Calculated properties

According to r2SCAN, the (0001) surface of MoP (P-6m2) (WC-type structure, 15.9 Å slab, cut between atomic planes 1.59 Å apart, with P outermost on one side and Mo on the other, reconstructed in a cell of 6.47 × 6.47 Å at 60°) has a work function Φ (on the side cut with P outermost) of 5.67 eV and a work function Φ (on the side cut with Mo outermost) of 4.83 eV.
At the r2SCAN ΔSCF on r2SCAN+rVV10 geometries level, a Cl atom (bonded to Mo, and to Si and Co of the surface; one of 2 alike) of intact adsorbed MoCl5 on CoSi2(111) (bare, Si-Co-Si termination) (adsorbate coverage of 0.91 per nm²) (remark: its lab check passed, but had no case like this; at best metastable, as a reacted form is lower) shows a Cl 2p3/2 binding energy (referenced to the Fermi level, calibrated to one measured line) of 198.83 eV.
At the RPBE at r2SCAN's lattice level, S on O's site next to Sr on Hf's site in monoclinic HfO2 (P21/c) (charge +2, at a 3-fold site of O, C1 symmetry) shows an average distance between the defect S atom and 2 neighboring O atoms of 1.680 Å.
At the PW6B95-D3(BJ)//ωB97X-D3(BJ) level, the gas-phase ligand exchange NbH3Cp2 + AlCl3 → NbH3CpCl + AlCpCl2 (remark: not checked against measurements) shows an enthalpy of the singlet transition state for step 1 of 2 relative to the separated reactants at 298 K of 66.2 kJ/mol.
According to r2SCAN, Ag on W's site in amorphous W39Si23N38 (mean over sites) (remark: not checked against measurements; a learned potential made the glass; sites were chosen for an easy hop of the host's atom) has a hopping barrier to a neighbouring vacant W site of 1.18 eV.
According to HSE06, an O vacancy defect next to a Ga dopant on a Zn site in zinc monoxide (ZnO) (spin magnetic moments of 0 and 1 μB in charge states +3 and +2, respectively, metastable in charge state +2) (remark: one charge is never the lowest (negative U); the pair isn't bound at some charges; such values missed their lab check) has a lattice relaxation energy in charge state +3, starting from the relaxed structure of charge state +2 of 1.23 eV, a Huang–Rhys factor on the q = +3 potential energy surface, starting from the q = +2 structure of 71, an effective harmonic phonon energy of the q = +3 potential energy curve in the +3/+2 configuration coordinate diagram of 15 meV, an effective harmonic phonon energy of the q = +2 potential energy curve in the +3/+2 configuration coordinate diagram of 15 meV and a full width at half maximum of the emission band at 0 K for hole capture at charge +2 of 0.42 eV.
According to TASK, interstitial C near the interface of SiO2 on the polar faces of 4H-SiC (C-face (000-1) 4H-SiC/a-SiO2 interface 2, 4.5 Å into the SiO2, 1 O + 1 Si bonds when charged +2, 1 O + 2 Si bonds when charged -2) (remark: one site in one model; one charge is only metastable; includes a wider rearrangement of the stack; its rebonding leaves an atom further out short of a bond; involves a charge that breaks a bond of the interface's own; not converged with the cell's size; the same calculation in HSE06 missed its lab check) has a defect level (-1/-2) above E_V of 4H-SiC of 3.37 eV.
According to HSE06 on r2SCAN geometries, S dopant on the P sublattice at the Ga-core Lomer dislocation (pure edge) in cubic gallium monophosphide (GaP) (F-43m) (Burgers vector 1/2⟨110⟩, line along ⟨110⟩, glide plane (001), core structure: 5/7 ring, one defect per 15.4 Å of line) (remark: not checked against measurements; the crystal between the cell's cores is strongly sheared) has a lowest-formation-energy charge state in the dislocation core, E_F at midgap of 1 e and a ground-state charge of the defect in bulk material away from the dislocation, E_F at the middle of the band gap of 1 e.